Ag4CuAu3Bi4 (space group I-42m) by DFT-PBEsol => formation energy 0.04 eV/atom
rhombohedral Sn₄S₂SeTe (space group R3m, rhombohedral) by MACE-MPA-0 (machine-learned potential) => formation energy -0.38 eV/atom